Computed values

Compound & Space group & Case & Functional & Remark & Density of electronic states g(E) within roughly 0.2 eV on either side of the Fermi level [states/eV per atom] \\
\hline
Ni4Zn3Ge & I4/mmm & (100) surface, 7.7 Å film & HISS & - & 0.356 \\
rhombohedral Ti$_4$Ru & R$\bar{3}$m & - & HSE03 & - & 0.612 \\
Ta4Mo & - & (001) film, about 8 Å thick ({100} on the underlying cubic axes) & rVV10 & - & 1.182 \\
tetragonal HfCuSi$_2$(100) surface & P4/nmm & thickness t = 5.5 Å & r2SCAN-L & - & 0.552 \\
hexagonal PdCu$_3$(0001) surface & P6$_3$/mmc & thickness t = 8.4 Å & r2SCAN meta-GGA & doubtful & 0.334 \\
tetragonal Ag$_2$Cu$_7$ & I4/mmm & - & DFT (PBEsol) & - & 0.301 \\
trigonal WCuAl & P3$_1$12 & - & DFT (PBEsol) & - & 0.627 \\
tetragonal ordered Ta$_3$W$_{0.5}$Mo$_{0.5}$ & I4/mmm & - & HISS & - & 0.866 \\